Computed values

| compound | space group | theory | result |
|---|---|---|---|
| Cs4BrClF2 | P2/m | r²SCAN + spin-orbit coupling | spin splitting of the valence band 0.00 meV; valence-band linear Rashba/Dresselhaus spin-splitting coefficient 0.00 eV Å; conduction-electron spin splitting 0.00 meV; linear spin-splitting coefficient of the conduction band 0.00 eV Å |
| BeS (beryllium sulfide) | P-3m1 | r²SCAN + spin-orbit coupling | spin splitting of the valence band 0.00 meV; valence-band linear Rashba/Dresselhaus spin-splitting coefficient 0.00 eV Å; conduction-electron spin splitting 0.00 meV; linear spin-splitting coefficient of the conduction band 0.00 eV Å |
| Ti3W(PO4)6 | R3 | r²SCAN + spin-orbit coupling | spin splitting of the valence band 5 meV; CB split-off energy 0.41 eV; conduction-electron spin splitting 13 meV |
| FrSeH | I4/m | r²SCAN + spin-orbit coupling | spin splitting of the valence band 0.00 meV; valence-band linear Rashba/Dresselhaus spin-splitting coefficient 0.00 eV Å; conduction-electron spin splitting 0.00 meV; linear spin-splitting coefficient of the conduction band 0.00 eV Å |
| CsH (cesium hydride) | Pm-3m | r²SCAN + spin-orbit coupling | spin splitting of the valence band 0.00 meV; valence-band linear Rashba/Dresselhaus spin-splitting coefficient 0.00 eV Å; CB split-off energy 0.041 eV; conduction-electron spin splitting 0.00 meV; linear spin-splitting coefficient of the conduction band 0.00 eV Å |
| SnNbO4 | Cm | r²SCAN + spin-orbit coupling | spin splitting of the valence band 4 meV; conduction-electron spin splitting 0.00 meV; linear spin-splitting coefficient of the conduction band 0.08 eV Å |
| CsRbSiSeS2 | C2/m | r²SCAN + spin-orbit coupling | spin splitting of the valence band 0.00 meV; valence-band linear Rashba/Dresselhaus spin-splitting coefficient 0.00 eV Å; conduction-electron spin splitting 0.00 meV; linear spin-splitting coefficient of the conduction band 0.00 eV Å |
| Ca4GaSb | Pnma | r²SCAN + spin-orbit coupling | spin splitting of the valence band 0.00 meV; valence-band linear Rashba/Dresselhaus spin-splitting coefficient 0.00 eV Å; conduction-electron spin splitting 0.00 meV; linear spin-splitting coefficient of the conduction band 0.00 eV Å |
| Ba4Sb2SiS11 | Cmc21 | r²SCAN + spin-orbit coupling | spin splitting of the valence band 0.00 meV; conduction-electron spin splitting 4 meV |
| BiSnF5 | C2/c | r²SCAN + spin-orbit coupling | spin splitting of the valence band 0.00 meV; valence-band linear Rashba/Dresselhaus spin-splitting coefficient 0.00 eV Å; conduction-electron spin splitting 0.00 meV; linear spin-splitting coefficient of the conduction band 0.00 eV Å |
| Ba2BiGa11O20 | Cm | r²SCAN + spin-orbit coupling | spin splitting of the valence band 9 meV; valence-band linear Rashba/Dresselhaus spin-splitting coefficient 0.06 eV Å; conduction-electron spin splitting 190 meV; linear spin-splitting coefficient of the conduction band 1.3 eV Å |
| NaH2PO2 | C2/m | r²SCAN + spin-orbit coupling | spin splitting of the valence band 0.00 meV; valence-band linear Rashba/Dresselhaus spin-splitting coefficient 0.00 eV Å; conduction-electron spin splitting 0.00 meV; linear spin-splitting coefficient of the conduction band 0.00 eV Å |
| RbKZnF4 | I4mm | r²SCAN + spin-orbit coupling | spin splitting of the valence band 0.00 meV; conduction-electron spin splitting 0.00 meV |
| Ba(SCN)Cl·H2O | Pnma | r²SCAN + spin-orbit coupling | spin splitting of the valence band 0.00 meV; valence-band linear Rashba/Dresselhaus spin-splitting coefficient 0.00 eV Å; conduction-electron spin splitting 0.00 meV; linear spin-splitting coefficient of the conduction band 0.00 eV Å |
| Zr2ON2 | P1 | r²SCAN + spin-orbit coupling | spin splitting of the valence band 6 meV; conduction-electron spin splitting 0.00 meV |
| C7H13Cl2Mo2NO6 | P-1 | r²SCAN + spin-orbit coupling | spin splitting of the valence band 0.00 meV; valence-band linear Rashba/Dresselhaus spin-splitting coefficient 0.00 eV Å; conduction-electron spin splitting 0.00 meV; linear spin-splitting coefficient of the conduction band 0.00 eV Å |
| Ni2In-type calcium fluoride | - | r²SCAN + spin-orbit coupling | spin splitting of the valence band 0.00 meV; valence-band linear Rashba/Dresselhaus spin-splitting coefficient 0.00 eV Å; conduction-electron spin splitting 0.00 meV; linear spin-splitting coefficient of the conduction band 0.00 eV Å |
| K3Al2(AsO4)3 | Pna21 | r²SCAN + spin-orbit coupling | spin splitting of the valence band 0.00 meV; conduction-electron spin splitting 0.00 meV |
| C18H32N8O6PtS4 | P-1 | r²SCAN + spin-orbit coupling | spin splitting of the valence band 0.00 meV; valence-band linear Rashba/Dresselhaus spin-splitting coefficient 0.00 eV Å; conduction-electron spin splitting 0.00 meV; linear spin-splitting coefficient of the conduction band 0.00 eV Å |
| 57R-silicon carbide | - | r²SCAN + spin-orbit coupling | spin splitting of the valence band 0.00 meV; conduction-electron spin splitting 0.00 meV |
| LiGaI3 | P21/m | r²SCAN + spin-orbit coupling | spin splitting of the valence band 0.00 meV; valence-band linear Rashba/Dresselhaus spin-splitting coefficient 0.00 eV Å; conduction-electron spin splitting 0.00 meV; linear spin-splitting coefficient of the conduction band 0.00 eV Å |
| PtHBr | Ama2 | r²SCAN + spin-orbit coupling | spin splitting of the valence band 310 meV; conduction-electron spin splitting 260 meV |
| Cs3K2NpO6 | C2/m | r²SCAN + spin-orbit coupling | spin splitting of the valence band 0.00 meV; valence-band linear Rashba/Dresselhaus spin-splitting coefficient 0.00 eV Å; conduction-electron spin splitting 0.00 meV; linear spin-splitting coefficient of the conduction band 0.00 eV Å |
| C12H9Cl2N5OZn2 | C2/c | r²SCAN + spin-orbit coupling | spin splitting of the valence band 0.00 meV; valence-band linear Rashba/Dresselhaus spin-splitting coefficient 0.00 eV Å; conduction-electron spin splitting 0.00 meV; linear spin-splitting coefficient of the conduction band 0.00 eV Å |